monoclinic Rh-Ga compound RhGa6 in No. 15 was studied in r²SCAN, where its energy above competing phases equals 41 meV/atom and its states at Fermi level equals 0.27 per eV per atom.
Within r2SCAN+rVV10, rhombohedral Cd3Hg3RbGeAs3S12 in No. 146 is found to have an energy above competing phases of 38 meV/atom.